First-principles data

According to DFT (r2SCAN), the Al<sub>Mg</sub> defect in B1 magnesium oxide (charge +1) (remark: such values missed their lab check, which had only other elements; the frozen core may make Mg's shifts 10 to 20% too large) has an initial-state Mg 2p binding-energy shift from the perfect crystal (mean over 9 atoms 3.0 Å from the defect's centre) of 0.38 eV and an initial-state Mg 2p binding-energy shift from the perfect crystal (mean over 2 atoms 4.2 Å from the defect's centre) of 0.48 eV.